InGaZnO4 with an amorphous structure, O atom (neighbours Ga at 1.83 Å (which has 4 O), In at 2.12 Å (5 O), In at 2.15 Å (5 O); 4.0 Å from the defect) at an O vacancy holding one H (charge +1; as H on metal; the missing O was bonded to 3 In; nearest metals In at 2.0 Å, In at 2.1 Å, In at 2.3 Å, Zn at 3.1 Å and In at 3.1 Å) by LAK on r2SCAN geometries (remark: such values missed their lab check; a learned potential made the glass) => C_Q(¹⁷O) 4.99 MHz, EFG asymmetry parameter η 0.61